baddeleyite-type hafnium oxide, pair made of indium on the hafnium site and fluorine on the oxygen site by DFT-HSE06 -> association energy (> 0 is attractive) for F_O (q = +1) + In_Hf (q = 0) -> (F_O–In_Hf) (q = +1) 0.30 eV, association energy (> 0 is attractive) for F_O (q = +1) + In_Hf (q = -1) -> (F_O–In_Hf) (q = 0) 0.55 eV, association energy (> 0 is attractive) for F_O (q = -1) + In_Hf (q = -1) -> (F_O–In_Hf) (q = -2) 1.24 eV